Calculated properties

- 3C-SiC (F-43m), I on C's site, charge +3, no free-carrier scattering, 1e20 defects/cm³: r2SCAN + T-matrix and Boltzmann transport (remark: this method missed its lab check on dopants that give free carriers; the defect's scattering is probably a little low; may not be converged in the phonon mesh) kL (T = 200 K) 219 W/m·K, kL (T = 400 K) 143 W/m·K, kL (T = 600 K) 108 W/m·K